With LAK on r2SCAN geometries, we obtain for an In atom (bonded to 5 O at 2.07 to 2.28 Å) in amorphous indium gallium zinc oxide with an atomic ratio of In:Ga:Zn = 10:1:1 (defect-free, quenched sample 5) (remark: such values missed their lab check, which had only other elements; a learned potential made the glass) a ¹¹⁵In C_Q of 263 MHz.